[HISS] Zr replacing Si near the interface of (100)-oriented orthorhombic Hf0.5Zr0.5O2 on amorphous SiO2, layer: amorphous SiO2, distance from interface 1: 1.1 Å, bonded atoms: 4 O (remark: one site in one model; a metastable level in HSE06; involves a charge at which the stack's own anions bond to each other; the same calculation in HSE06 missed its lab check): transition level above valence band of orthorhombic Hf0.5Zr0.5O2 (+2/+1) = 2.41 eV